{"compound": "hydroxylated m-HfO2(-111) with terminal and bridging OH coverages of 2.3 and 2.3 nm⁻²", "system": "surface Hf atom (bonded to 6 O, and to Br of the adsorbate; 1.8 Å below the adsorbate-free surface's top heavy atom) beside the adsorbed product of the step O-H* + O-HfBr3* → (O)2HfBr2* + HBr (earlier: HfBr4 binds at O-H and loses Br as HBr), adsorbed at an areal density of 0.76/nm²", "method": "r²SCAN ΔSCF on r²SCAN+rVV10 geometries", "remark": "its lab check passed, but had no case like this; its calibration, in a metal, may not carry over; the product may have lower forms; less sure for a transition metal in a compound", "Hf 4f7/2 XPS peak position on a binding-energy scale zeroed at the adsorbate-free surface's vacuum level and calibrated with one measured line [eV]": 21.42}